DFT results

| formula | space group | case | method | result |
|---|---|---|---|---|
| tetragonal LuMn₄Al₈ | I4/mmm | under +1.2% shear between [110] and [001] | DFT (PBEsol) | mean distance to the closest neighbouring atom 2.543 angstrom; shortest Lu–neighbor distance in the first coordination shell 2.949 angstrom; longest Lu–X distance (X = first-shell neighbor) 3.313 angstrom |
| orthorhombic GeSi₃O₈ | Pmmm | under +0.75% shear between [001] and [100] | DFT (PBEsol) | mean distance to the closest neighbouring atom 1.785 angstrom; shortest O–neighbor distance in the first coordination shell 1.765 angstrom; longest O–X distance (X = first-shell neighbor) 1.892 angstrom |
| C15 TaV₂ | Fd3̄m | -4.5% (001) biaxial strain, out-of-plane dimension fixed | DFT (PBEsol) | mean distance to the closest neighbouring atom 2.520 angstrom; shortest Ta–neighbor distance in the first coordination shell 2.802 angstrom; longest Ta–X distance (X = first-shell neighbor) 2.961 angstrom |
| cubic Li₃Ga | Fm3̄m | in the Li₃Ag lattice | DFT-LDA | mean distance to the closest neighbouring atom 2.699 angstrom; Ga-site bond length averaged over the 8 nearest neighbours 2.699 angstrom |
| tetragonal MgSnO₂ | P4/mmm | in the MgCoO₂ lattice | DFT (PBEsol) | mean distance to the closest neighbouring atom 1.957 angstrom; Sn-site bond length averaged over the 4 nearest neighbours 1.837 angstrom |
| rhombohedral Ta₃NbCo₈ | R3m | +3% (0001) biaxial strain, out-of-plane dimension fixed | DFT (PBE) | mean distance to the closest neighbouring atom 2.527 angstrom; shortest Nb–neighbor distance in the first coordination shell 2.786 angstrom; longest Nb–X distance (X = first-shell neighbor) 2.962 angstrom |
| Pb₂CrMoTe₆ | - | 2D form | DFT (PBE) | mean distance to the closest neighbouring atom 2.801 angstrom; height difference Δz between the highest and lowest atoms 3.586 angstrom; lattice parameter a 7.045 angstrom; Pb-site bond length averaged over the 4 nearest neighbours 3.167 angstrom |
| β-InGaO₃ | - | +3% (001) biaxial strain, out-of-plane dimension fixed | DFT (PBEsol) | mean distance to the closest neighbouring atom 1.927 angstrom; shortest O–neighbor distance in the first coordination shell 1.845 angstrom; longest O–X distance (X = first-shell neighbor) 1.905 angstrom |
| ScGe₂SbS₅ | - | 2D form, +2% equibiaxial in-plane strain | DFT (PBE) | mean distance to the closest neighbouring atom 2.666 angstrom; height difference Δz between the highest and lowest atoms 12.25 angstrom; shortest Sc–neighbor distance in the first coordination shell 2.513 angstrom; longest Sc–X distance (X = first-shell neighbor) 2.812 angstrom |
| Cu3PdN | Pm-3m | +3% biaxial strain in the (110) plane, other dimensions held | DFT (PBE) | mean distance to the closest neighbouring atom 2.135 angstrom; shortest N–neighbor distance in the first coordination shell 1.974 angstrom; longest N–X distance (X = first-shell neighbor) 2.003 angstrom |
| Nb2TiTaO8 | Pmmm | on the lattice of Nb2TiVO8 | DFT (PBEsol) | mean distance to the closest neighbouring atom 1.967 angstrom; Ta-site bond length averaged over the 6 nearest neighbours 1.987 angstrom |
| cubic RbCdF₃ (rubidium trifluorocadmate) | Pm3̄m | in the CsCdF₃ lattice | DFT (PBE) | mean distance to the closest neighbouring atom 2.468 angstrom; Rb-site bond length averaged over the 12 nearest neighbours 3.223 angstrom |